Calculated properties

ZrTiMo$_{2}$Si$_{4}$ (Pmm2), O$_{\mathrm{i}}^{0}$ defect, cell size N$_{atoms}$ = 32 by r2SCAN meta-GGA → maximum change in position of a host atom 0.483 Å
Sc2In2GaN5 (Immm), neutral F interstitial, 30-atom cell by r2SCAN meta-GGA → maximum change in position of a host atom 1.911 Å
YbCoIn5 (P4/mmm), neutral Co interstitial, 28-atom cell by r2SCAN meta-GGA → maximum change in position of a host atom 0.064 Å
Sr2CoO2Cl2 (I4/mmm), neutral H interstitial, 35-atom cell by r2SCAN meta-GGA → maximum change in position of a host atom 0.261 Å
Hf$_{3}$Ti$_{2}$Se$_{9}$Te (P3m1), H$_{\mathrm{i}}^{0}$ defect, cell size N$_{atoms}$ = 45 by r2SCAN+D3(BJ) → maximum change in position of a host atom 0.143 Å
Ga4P3As (Pm), neutral As interstitial, 32-atom cell by r2SCAN meta-GGA → maximum change in position of a host atom 0.826 Å
Mg$_{5}$LaY$_{2}$ (I4/mmm), B$_{\mathrm{i}}^{0}$ defect, cell size N$_{atoms}$ = 40 by r2SCAN meta-GGA → maximum change in position of a host atom 0.294 Å
MgHfPtZn (F-43m), neutral N interstitial, 32-atom cell by r2SCAN meta-GGA → maximum change in position of a host atom 0.411 Å
GeBiTe$_{3}$ (P$\bar{1}$), F$_{\mathrm{i}}^{0}$ defect, cell size N$_{atoms}$ = 30 by rVV10 → maximum change in position of a host atom 0.832 Å
In$_{6}$AlP$_{6}$As (R3m), Li$_{\mathrm{i}}^{0}$ defect, cell size N$_{atoms}$ = 42 by r2SCAN meta-GGA → maximum change in position of a host atom 0.100 Å
RbHgGaF$_{6}$ (P312), F$_{\mathrm{i}}^{0}$ defect, cell size N$_{atoms}$ = 27 by r2SCAN meta-GGA → maximum change in position of a host atom 0.616 Å
HPbOI (C2/m), F$_{\mathrm{i}}^{0}$ defect, cell size N$_{atoms}$ = 32 by r2SCAN+rVV10 (remark: doubtful: the cell, or its vacuum, may be too small for this result) → maximum change in position of a host atom 0.473 Å
TiTaCu (P4/nmm), C$_{\mathrm{i}}^{0}$ defect, cell size N$_{atoms}$ = 24 by r2SCAN meta-GGA → maximum change in position of a host atom 0.344 Å
CaPtP (P2$_{1}$3), O$_{\mathrm{i}}^{0}$ defect, cell size N$_{atoms}$ = 24 by r2SCAN meta-GGA → maximum change in position of a host atom 0.256 Å
Sr$_{2}$Pt$_{3}$Sn (R$\bar{3}$m), H$_{\mathrm{i}}^{0}$ defect, cell size N$_{atoms}$ = 24 by r2SCAN meta-GGA → maximum change in position of a host atom 0.134 Å
Cs$_{2}$MoF$_{5}$ (P4/mmm), Cs$_{\mathrm{i}}^{0}$ defect, cell size N$_{atoms}$ = 32 by r2SCAN meta-GGA → maximum change in position of a host atom 0.397 Å